Simulation summary

Q: What does DFT (PBEsol) give for the (010) face of V5Mn6Ge (Cmmm) (thickness t = 6.0 Å) (remark: doubtful)?
A: The magnetic moment is 0.35 μB/atom.

Q: What does hybrid DFT (HSE06) give for a (0001)-oriented film of Sc2Ni6Si (film thickness ~11 Å, plane indexed on the ordered lattice, Fe replacing the outermost Ni atoms)?
A: The magnetic moment is 0.80 μB/atom.

Task: estimate the TASK result for La3MnGaS7 (P6_3) (remark: not the ground state).
Answer: magnetic moment 0.42 μB/atom

Task: estimate the HISS result for a (10-10)-oriented film of WTi2O6 (film thickness ~13 Å, plane indexed on the ordered lattice, V replacing the outermost Ti atoms).
Answer: magnetic moment 0.30 μB/atom

Q: What does DFT (r2SCAN) give for the (110) face of FePdAl2 (P4/mmm) (thickness t = 6.2 Å)?
A: The magnetic moment is 0.48 μB/atom.

Q: What does PBEsol+SOC give for the (11-20) face of FePd3 (R-3m) (thickness t = 5.4 Å)?
A: The magnetic moment is 1.00 μB/atom.

Q: What does DFT (r2SCAN) give for the (110) face of Co4PtNi (Pmm2) (thickness t = 4.1 Å)?
A: The magnetic moment is 1.50 μB/atom.

Task: estimate the DFT (r2SCAN) result for the (100) face of MoCoNi2 (I4/mmm) (thickness t = 5.2 Å).
Answer: magnetic moment 0.45 μB/atom

Task: estimate the PBEsol+U result for the (110) face of NiTaO4 (I4_1md) (thickness t = 11.6 Å).
Answer: magnetic moment 0.17 μB/atom

Task: estimate the DFT (r2SCAN) result for a (0001)-oriented film of MnAu3 (~9 Å thick) (remark: not the ground state).
Answer: magnetic moment 1.18 μB/atom

Task: estimate the hybrid DFT (HSE06) result for the (100) face of FeIr2 (C2/m) (thickness t = 14.0 Å) (remark: not the ground state).
Answer: magnetic moment 1.36 μB/atom

Q: What does HISS give for MnCoFe6Pt2Ni6 (Cm)?
A: The magnetic moment is 1.92 μB/atom.

Q: What does DFT (LDA) give for the (100) face of CoPt2Ni (I4/mmm) (thickness t = 9.4 Å)?
A: The magnetic moment is 0.83 μB/atom.

Task: estimate the DFT (PBEsol) result for the (001) surface of Gd2SCl4 (C2/c) (10.3 Å film).
Answer: magnetic moment 2.00 μB/atom

Q: What does DFT (r2SCAN) give for the (110) face of RuCo2Al (Fm-3m) (thickness t = 6.1 Å)?
A: The magnetic moment is 1.22 μB/atom.

Task: estimate the MGGAC result for KPrO2 (R-3m).
Answer: magnetic moment 0.50 μB/atom

Q: What does DFT (PBEsol) give for the (110) face of Ti4TaFe5 (P4/mmm) (thickness t = 4.2 Å) (remark: doubtful)?
A: The magnetic moment is 0.21 μB/atom.

Q: What does DFT (PBEsol) give for a (11-20)-oriented film of Ce2In (~8 Å thick)?
A: The magnetic moment is 0.66 μB/atom.

Task: estimate the DFT (PBEsol) result for the (110) face of Co2Pt2NiAl (P4mm) (thickness t = 5.7 Å).
Answer: magnetic moment 0.66 μB/atom

Task: estimate the MS0 result for the (100) face of Ni2MnGa (I4/mmm) (thickness t = 5.6 Å).
Answer: magnetic moment 1.18 μB/atom

Q: What does DFT (r2SCAN) give for Ba2CrO3F (P4/nmm)?
A: The magnetic moment is 0.43 μB/atom.

Q: What does DFT (PBEsol) give for Fe2PdMnCo5 (Cm) (remark: doubtful)?
A: The magnetic moment is 0.95 μB/atom.

Task: estimate the BEEF-vdW result for Ni3Fe2Co (P1).
Answer: magnetic moment 1.47 μB/atom

Q: What does DFT (r2SCAN) give for the (110) face of MnFeAl2 (Cmcm) (thickness t = 8.1 Å)?
A: The magnetic moment is 1.23 μB/atom.

Q: What does vdW-DF-cx give for the (001) surface of Na2IrO4 (C2/m) (5.2 Å film)?
A: The magnetic moment is 0.14 μB/atom.

Q: What does BEEF-vdW give for CoAu2Ga2 (P3m1)?
A: The magnetic moment is 0.18 μB/atom.

Task: estimate the revTPSS result for Cs2KMoBrCl5 (I4mm).
Answer: magnetic moment 0.10 μB/atom

Q: What does DFT (PBEsol) give for CoNiAl2 (P4/mmm)?
A: The magnetic moment is 0.12 μB/atom.

Task: estimate the DFT (LDA) result for the (110) face of Mn2FeGa (Fm-3m) (thickness t = 6.1 Å).
Answer: magnetic moment 2.07 μB/atom

Q: What does DFT (PBEsol) give for Co4NiCu2 (R3m)?
A: The magnetic moment is 1.00 μB/atom.

Task: estimate the BEEF-vdW result for CuCrO4 (Cmcm).
Answer: magnetic moment 0.17 μB/atom

Task: estimate the DFT (LDA) result for CrIr2Rh (I4/mmm).
Answer: magnetic moment 0.19 μB/atom